DFT results

Hf2FeSi2 in #71; r²SCAN; bulk modulus: 184 GPa
PbTi4SiC2 in #187; HSE12s; bulk modulus: 164 GPa
Cd3Au4Hf2 in #164; PET-MAD-S 1.6 (machine-learned potential); bulk modulus: 110 GPa
SnPb4S3Se2 in #139; PBEsol; bulk modulus: 57 GPa
In3Cu3Ni4 in #10; MACE-MPA-0 (machine-learned potential); bulk modulus: 102 GPa
Ga6N3As2Sb in #8; PET-MAD-S 1.6 (machine-learned potential); bulk modulus: 95 GPa
Sc4GaC2Bi in #187; HSE06; bulk modulus: 98 GPa
Rh3TiCa2 in #166; PET-OMat-S (machine-learned potential); bulk modulus: 100 GPa
Sn2In3Co4Sb in #156; PET-OMat-S (machine-learned potential); bulk modulus: 84 GPa
NiCa4O6 in #167; PBEsol; bulk modulus: 122 GPa
AlSn5Co6 in #65; MACE-MPA-0 (machine-learned potential); bulk modulus: 127 GPa
Ni7Zr in #187; PET-OMat-S (machine-learned potential); bulk modulus: 182 GPa